Simulation summary

Within DFT (PBEsol), a NiCo3Ir(11-20) slab (#160) (3.8 Å film) is found to have an E_surf of 2.81 J m-2.
Within DFT (PBEsol), the (100) surface of SrCuZnGe2 (P4/nmm) (4.3 Å film) (remark: doubtful) is found to have a DOS near EF (about ±0.2 eV) of 0.431 states/eV per atom.